Computed values

* GaNbO4 [Pnc2]: HSE06 calculated direct gap E_g,dir 4.809 eV